- fcc nickel, no spin: DFT-LDA (remark: doubtful: it includes the strain energy of another functional's geometry) total energy minus that of the run with ferromagnetic starting moments 42.40 meV per Ni atom